First-principles data

When KInTe [Cmcm, No. 63] is calculated with HSEsol, the ΔEf is -0.77 eV atom⁻¹.
We ran DFT (r2SCAN) on Li3CuCl4 [P-43m, No. 215] and found that its ρ is 2.34 g/cc, its formation energy with respect to competing phases is 18 meV atom⁻¹ and its cohesive energy per atom is 3.41 eV atom⁻¹.
When NaTaO3 (perovskite type, Pnma) is measured, the density is 7.119 g/cm³ (X-ray cell volume). We ran DFT (r2SCAN) on NaTaO3 (sodium tantalate) [R-3, No. 148] and found that its ρ is 6.54 g/cc, its formation energy with respect to competing phases is 29 meV atom⁻¹ and its cohesive energy per atom is 6.36 eV atom⁻¹.
We ran hybrid DFT (HSE06) on beta-cobalt oxyhydroxide and found that its ΔEf is -1.24 eV atom⁻¹.
When Na2Mn3I8 [R-3m] is calculated with r2SCAN+U+rVV10, the largest atom-resolved magnetic moment is 4.63 Bohr magnetons, the net magnetization is 0.00 T and the FM stabilisation energy against the most favourable competing order is -1 meV per magnetic atom.
When Ag2Ta4O11 [C2] is calculated with DFT (r2SCAN), the ΔEf is -2.57 eV atom⁻¹.
When Cs3RbBr4 [Im-3m] is calculated with HSEsol, the magnetic moment per atom is 0.00 μB per atom.
We ran DFT (r2SCAN) on LiV3O6 [Pnnm, No. 58] and found that its largest atom-resolved magnetic moment is 1.11 Bohr magnetons, its net magnetization is 0.50 T, its magnitude of the spin polarization at the Fermi level is 100 % and its FM stabilisation energy against the most favourable competing order is 97 meV per magnetic atom.
When Cs4Ag2Te3 [C2/c] is calculated with DFT (r2SCAN), the ΔEf is -0.90 eV atom⁻¹.
We ran r2SCAN+rVV10 on CrMoCCl2 [P2/m, No. 10] and found that its ρ is 4.88 g/cc, its formation energy with respect to competing phases is 188 meV atom⁻¹ and its cohesive energy per atom is 4.77 eV atom⁻¹.
We ran DFT-PBE on MnGa2 [P4/mmm, No. 123] and found that its ρ is 7.08 g/cc, its formation energy with respect to competing phases is 25 meV atom⁻¹, its cohesive energy per atom is 3.17 eV atom⁻¹ and its density of states at the Fermi level is 0.43 per eV per atom.
In the lab, CaMnSi2O6 (clinopyroxene, C2/c) shows a formation enthalpy of -2947.2 kJ/mol, or -3.0546 eV/atom (298 K). When CaMnSi2O6 [C2] is calculated with r2SCAN+U, the ΔEf is -3.01 eV atom⁻¹.
When SrCrAs2 [P21/m] is calculated with DFT-PBE, the largest atom-resolved magnetic moment is 2.47 Bohr magnetons, the net magnetization is 0.00 T, the magnitude of the spin polarization at the Fermi level is 0.0 % and the FM stabilisation energy against the most favourable competing order is -144 meV per magnetic atom.
When Li2Hg3S4 [P-1, No. 2] is calculated with r2SCAN+rVV10, the ΔEf is -0.64 eV atom⁻¹.
We ran hybrid DFT (HSE06) on Rb2MoO4 (rubidium molybdate) [P-421c, No. 114] and found that its computed energy band gap is 6.13 eV.
We ran r2SCAN+rVV10 on SiP2 (silicon diphosphide) [Cmm2, No. 35] and found that its ρ is 2.75 g/cc, its cohesive energy per atom is 4.01 eV atom⁻¹ and its density of states at the Fermi level is 0.191 per eV per atom.